When the gas-phase dissociation AlMe2(CF3) → AlMe2 + CF3 is calculated with ωB97M-V//ωB97X-D3(BJ) (remark: not checked against measurements), the dissociation energy at 0 K is 3.70 eV.
We ran rev-vdW-DF2 on H–N bond scission of NH* to H* + N* over Mo(110) (remark: not checked against measurements) and found that its energy change of the surface reaction, each species adsorbed on its own is -0.20 eV.
We ran transition-state theory on optB88-vdW//r²SCAN+rVV10 on MoCl5 adsorbed on a full inhibitor layer of diethyl disulfide (bound by Et2S2 → 2 C2H5S*; 2.7 per nm²), less one molecule per cell, on bare W(110) slab (cell footprint 1.48 nm²) (remark: not checked against measurements; the inhibitors move aside, over an unknown barrier; with estimated vibrations) and found that its k_B T² d ln k_des/dT for molecular desorption at 400 °C is 6.07 eV, its lg(k_des/s⁻¹), molecular desorption, T = 250 °C is -39.9, its lg(k_des/s⁻¹), molecular desorption, T = 400 °C is -26.8 and its lg(k_des/s⁻¹), molecular desorption, T = 550 °C is -18.5.
We ran rev-vdW-DF2 on the reaction CH3CH* + O* → CH2CH* + OH* on Ru(10-11) (remark: this method missed its lab check) and found that its E_act vs. separately adsorbed reactants is 1.26 eV.
When a vacancy of Hf in HfO2 [Pca21] (net spin 1 μB at charge -1 and 0 μB at charge -2) is calculated with r2SCAN (remark: this method missed its lab check), the double acceptor level (-2/-1) above E_v is 1.09 eV and the double acceptor level (-2/-1) below E_c is 3.84 eV.
We ran transition-state theory on PBE0-D3(BJ) on the gas-phase reaction W(NEtMe)6 + H2O → W(NEtMe)5(OH) + HNEtMe (remark: not checked against measurements; the barrier from the reactants' complex may be much higher) and found that its decadic logarithm of the rate per molecule (s⁻¹) at T = 200 °C with 100 Pa of the co-reactant is -19.8, its decadic logarithm of the rate per molecule (s⁻¹) at T = 300 °C with 100 Pa of the co-reactant is -16.1 and its decadic logarithm of the rate per molecule (s⁻¹) at T = 400 °C with 100 Pa of the co-reactant is -13.5.
We ran transition-state theory on r²SCAN+rVV10 on the etch step (*O)2Si(OH)2 + HCOOH(g) → (*O)Si(OCHO)(OH)2 + *OH (HCOOH breaking the Si-O back bond; once the site has reacted with 1 H2O) on SiO2(101) surface in the α-cristobalite phase with a silanol number of 4.9 OH/nm² (single silanols) (computational cell spanning 1.63 nm² in the surface plane) (remark: this method missed its lab check on barriers) and found that its log10 of the reaction rate per free site in s⁻¹ from the gas phase at 1 Torr and 250 °C is -5.3, its log10 of the reaction rate per free site in s⁻¹ from the gas phase at 1 Torr and 600 °C is -3.0, its common logarithm of the rate coefficient in s⁻¹ for crossing the barrier from the adsorbed state at 25 °C is -11.4, its common logarithm of the rate coefficient in s⁻¹ for crossing the barrier from the adsorbed state at 250 °C is -1.3 and its common logarithm of the rate coefficient in s⁻¹ for crossing the barrier from the adsorbed state at 600 °C is 4.0.
We ran r²SCAN+rVV10 on CO adsorbed on the hydroxylated (110) surface of rutile SnO2 carrying 4.7 terminal and 4.7 bridging OH per nm² (coverage 0.78 per nm², reacted: CO2 (with O from the surface, unbound)) (remark: not checked against measurements; electrons probably enter the slab's conduction band, so it's sensitive to the cell and method; depends on the slab's thickness; other products may be lower) and found that its reactive adsorption energy E_ads vs. gas-phase adsorbate (more negative = stronger binding) is 0.36 eV.
When an In atom (neighbours O at 2.02, 2.05, 2.15, 2.19 and 2.26 Å; nearest metal Ga at 2.88 Å) in underdense amorphous InGaZnO4 of density 5.24 g/cm³ (quenched structure 6, no defects) is calculated with HSE06 ΔSCF on r²SCAN geometries (remark: not checked against measurements; a learned potential made the glass), the XPS chemical shift ΔE_b of the In 3d level relative to its mean in the defect-free film is 0.24 eV.
When Ag_2/θ-TaN(0001):NH (1 ML, on the next N sites) (lowest-energy non-flat-lying structure) is calculated with PBEsol (remark: an idealized termination), the shortest intracluster Ag–Ag distance is 2.53 Å, the shortest adsorbate–H(surface) distance is 2.22 Å, the Σq_Bader over the cluster atoms is -0.08 e, the net Hirshfeld spin moment of the cluster is 0.0 Bohr magnetons and the adhesion energy relative to the free cluster frozen in its supported geometry (positive = bound) is 0.68 eV.
We ran r²SCAN-D4//PBE0-D3(BJ) on the gas-phase reaction BCl(OiPr)2 → BCl(OiPr) + OiPr (remark: not checked against measurements) and found that its bond strength as the dissociation enthalpy at T = 298 K is 530.4 kJ mol⁻¹.
We ran r²SCAN+rVV10 on anatase TiO2 with 1 Te for Ti in 8 formula units (stress-free, space group Cm) (remark: not checked against measurements) and found that its effective coordination number (ECoN) of Te is 5, its maximum tellurium offset with respect to its site in the ideal structure is 0.13 Å and its maximum oxygen offset with respect to its site in the ideal structure is 0.33 Å.
We ran r²SCAN+rVV10//rev-vdW-DF2 on the reaction WBr5(g) + 9/4 Si2H6(g) → WSi2(s) + 5/2 SiBr2(g) + 27/4 H2(g), per WBr5 consumed (remark: this method missed its lab check, putting depositions too far uphill) and found that its ΔE_elec of reaction is -0.49 eV, its Gibbs free energy of reaction at 200 °C and 1 bar partial pressure of each gas is -4.13 eV, its Gibbs free energy of reaction at 300 °C and 1 bar partial pressure of each gas is -4.81 eV and its Gibbs free energy of reaction at 400 °C and 1 bar partial pressure of each gas is -5.49 eV.
When a free-standing 0.62 nm diameter [100] nanowire of IrSi [Pnma] (12 atoms per repeat, as Ir6Si6) is calculated with PBEsol on rescaled r²SCAN geometries (remark: this method missed its lab check on elements' work functions), the work function Φ is 4.92 eV.
We ran HSE06 on an O vacancy holding one H (charge 0; as H on metal; the missing O was bonded to 3 Ga; nearest metals Ga at 1.6 Å, Ga at 1.8 Å, Ga at 2.3 Å, Ga at 3.4 Å and Ga at 3.5 Å) in a-GaZnO (Ga:Zn = 5:1) (remark: not checked against measurements; a learned potential made the glass) and found that its relative energy referenced to the average of the two adjacent charge states (if positive, not stable at any Fermi level) is 1.09 eV.
When (cyclopentadienyl)tris(dimethylamido)hafnium adsorbed on a full inhibitor layer of butanethiol (bound by BuSH → C4H9S* + ½ H2; 6.1 per nm²), less one molecule per cell, on bare Cu(111) (1.48 nm² cell) is calculated with transition-state theory on rev-vdW-DF2//r²SCAN+rVV10 (remark: not checked against measurements; with estimated vibrations), the lg(k_des/s⁻¹), molecular desorption, T = 150 °C is 12.8.
When O on B's site beside Cl on N's site in free-standing monolayer h-BN is calculated with r²SCAN+rVV10 (remark: the same atoms are lower as another defect; the conduction band edge is a weakly bound state; such values missed their lab check), the donor level (0/+1) below E_c is 4.46 eV and the acceptor level (-1/0) below E_c is 2.40 eV.
We ran TASK on r²SCAN geometries on Si3Ge (P-4m2) with P on 3.12% of the Ge sites (3.8×10²⁰ cm⁻³) (ordered alloy, periodic array of neutral dopants, at the undoped r2SCAN lattice, no spin-orbit coupling) (remark: not checked against measurements) and found that its cell volume times rms matrix element of the dopant potential between conduction states separated by 0.57 Å⁻¹ and lying 0.21 eV from the band edge is 4 eV Å³.
We ran transition-state theory on rev-vdW-DF2 with r²SCAN+rVV10's prefactor on Ti/TiN(100) (single adatom, bare surface) (remark: the same calculation in r2SCAN+rVV10 missed its lab check on barriers; the program warned about an electronic state) and found that its jump rate per path along the easiest diffusion direction at 25 °C is 2.8e+08 s⁻¹, its jump rate per path along the easiest diffusion direction at 100 °C is 1.7e+09 s⁻¹, its jump rate per path along the easiest diffusion direction at 250 °C is 1.3e+10 s⁻¹ and its jump rate per path along the easiest diffusion direction at 400 °C is 4e+10 s⁻¹.
When a cluster of 6 rhodium atoms on a bare (10-10)-oriented wurtzite ZnO substrate (most stable structure located, not reacted with the substrate) is calculated with rev-vdW-DF2 (remark: the same calculation in r2SCAN+rVV10 missed its lab check; rests on an intact structure that is metastable against reacting with the surface), the per-atom dissociation energy of the supported cluster into isolated adatoms is 1.68 eV, the dissociation energy for loss of one atom as an isolated adatom is 2.14 eV, the energy per metal atom referenced to the bulk phase of the metal is 1.88 eV, the E_b/n relative to isolated gas-phase atoms (positive = bound) is 4.23 eV, the fragmentation energy, N → 4 + 2 atoms, both fragments adsorbed is 2.89 eV and the fragmentation energy, N → 3 + 3 atoms, both fragments adsorbed is 2.78 eV.
We ran r²SCAN + T-matrix and Boltzmann transport on the Li_i defect in zincblende indium arsenide ([defect] = 1×10²⁰ cm⁻³, q = +1, ignoring scattering from mobile carriers) (remark: this method missed its lab check on dopants that give free carriers; the defect's scattering is probably a little low; the host's gap nearly or wholly closes in this functional) and found that its k_L (T = 200 K) is 30.4 W/(m K), its k_L (T = 400 K) is 14.5 W/(m K) and its k_L (T = 600 K) is 9.04 W/(m K).
When Mn at a substitutional site in diamond (C) (with the pure elements as reservoirs) is calculated with r²SCAN with HSE06 band edges (remark: not converged with the cell's size; not checked against measurements), the formation energy ΔE_f with the Fermi level at the center of the bandgap is 7.05 eV and the equilibrium charge state for a mid-gap Fermi level is 0.00 e.
We ran RPBE//PBE0-D3(BJ) on the gas-phase reaction SiHBr3 → SiBr2 + HBr (remark: the same calculation in ωB97M-V missed its lab check on main-group barriers) and found that its ΔH‡ at 298 K for one step is 204.0 kJ mol⁻¹.
When SiClCH2CHCH2* → SiCH2CHCH2* + Cl* on Ni/Si-terminated NiSi(111) is calculated with harmonic transition-state theory on optB88-vdW//rev-vdW-DF2 (remark: the same calculation in rev-vdW-DF2 missed its lab check on barriers; a pose that displaces a surface atom is lower), the log10 k_b (s⁻¹ per site, unit coverages) at 300 °C is 9.1.
We ran B3LYP-D4/C-PCM with no outer waters on the [Al(C5H9NO2)(OH)(H2O)4]2+ cation in aqueous media (octahedral, singlet, ligand bound by 1 carboxyl O, protonated at amine N; ligand, in any protonation state: L-prolinate) and found that its Al–O(carboxyl) distance is 1.894 Å, its aluminum–hydroxide bond length is 1.775 Å, its shortest Al–OH2 bond length is 1.936 Å and its d_max(Al–OH2) is 1.974 Å.
We ran HSE06 (relaxed in HSE06) on O-site vacancy in 1:2 In:Zn amorphous oxide (cation atomic ratio) (remark: a learned potential made the glass; not checked against measurements) and found that its standard deviation over sites of the lowest single-hop vacancy migration barrier, charge +2 is 0.26 eV.
We ran r²SCAN on HSE06 geometries on the Zn_In–H_i pair in bixbyite indium oxide (charge +1, spin 1/2, on the In site with 6 O at a mean 2.19 Å, about C1 symmetry, nucleus: In with 6 O at 2.13 to 2.29 Å, 4.79 Å from the atom with the most spin) and found that its Voronoi spin population of the atom is 0.000 electrons.
We ran transition-state theory on HSE06-D3(BJ)//r²SCAN+rVV10 on the reaction O-H* + MoO2Cl2 → O-MoO2Cl* + HCl at a full inhibitor layer of CF3COOH (bound by CF3COOH + OH* → C2O2F3* + H2O; 3.6 per nm²), less one molecule per cell, on amorphous Al2O3 with 7.2 OH/nm² (1.11 nm² periodic slab, gas held at 10 Pa) (remark: not checked against measurements; one patch of a glass that a learned potential made; the slab has a lower form; with estimated vibrations) and found that its log10(r_net / s⁻¹) per site at 250 °C, competing reactions neglected is 2.4, its log10(r_net / s⁻¹) per site at 400 °C, competing reactions neglected is 1.5 and its log10(r_net / s⁻¹) per site at 550 °C, competing reactions neglected is 1.0.
We ran r²SCAN+rVV10 on a freestanding (111)-oriented Hf0.5Zr0.5O2 thin film 5 cation layers thick, cut from the ferroelectric orthorhombic Pca2_1 phase (polar axis c, Hf and Zr in alternate planes, with 1 × (O²⁻ added on the positive face and O²⁻ taken off on the negative face) per 45 Å² cell) (remark: not checked against measurements; it may have no barrier to the lower form; only metastable) and found that its effective coordination number in cation layer 1, counted from the positively polarized surface is 5.4, its effective coordination number in cation layer 2, counted from the positively polarized surface is 6.5, its effective coordination number in cation layer 3, counted from the positively polarized surface is 6.6, its effective coordination number in cation layer 4, counted from the positively polarized surface is 6.5 and its effective coordination number in cation layer 5, counted from the positively polarized surface is 5.4.
We ran HSE06 on r²SCAN geometries on an O atom (bonded to 2 In and 2 Zn; 3.22 Å from the defect) at an O vacancy holding two H (charge +2; as one H on metal and a hydroxyl; the missing O was bonded to 1 In, 2 Ga and 1 Zn; nearest metals Zn at 1.8 Å, In at 2.0 Å, Ga at 2.4 Å, Ga at 2.8 Å and Ga at 3.2 Å) in amorphous 1:2:1 indium-gallium-zinc oxide (remark: such values missed their lab check; a learned potential made the glass; includes a lasting rearrangement of the glass; the sign means little, as η is near 1) and found that its ¹⁷O quadrupole coupling C_Q (eQV_zz/h) is -2.23 MHz.
When breakdown of (CH3)2NNH2* into N(CH3)2* and NH2* on an Ir(111) surface carrying a preadsorbed F layer of 9.7 atoms per nm² (1.03 nm² of surface per periodic cell) is calculated with RPBE//rev-vdW-DF2 (remark: not checked against measurements), the energy change of the surface reaction, each species adsorbed on its own is -0.17 eV.
When MoOCl4 adsorbed on the clean anatase TiO2(101) surface (molecularly adsorbed at 0.86 per nm²) is calculated with r²SCAN+rVV10 (remark: partly dissociated, with a bond stretched by over 18%; at best metastable, as a reacted form is lower in r2SCAN+rVV10), the shortest bond from adsorbate Cl to surface Ti is 2.39 Å, the shortest bond from adsorbate Mo to surface O is 1.90 Å, the largest-magnitude change in Mo-Cl bond length on adsorption (signed) is 0.572 Å and the largest-magnitude change in Mo-O bond length on adsorption (signed) is 0.007 Å.